DFT (PBEsol) gives NiMn3 [P63/mmc] an average volume per atom of 10.2 Å^3/atom. r2SCAN meta-GGA gives Sn6AuNi3 [R-3m] an average volume per atom of 19.8 Å^3/atom. r2SCAN meta-GGA gives ordered YCdAl0.25Ga0.75 [Imm2] an average volume per atom of 22.5 Å^3/atom. SevenNet-l3i5 (machine-learned potential) gives ordered Cd0.2Zn0.8S0.8Te0.2 [C2] an average volume per atom of 23.0 Å^3/atom.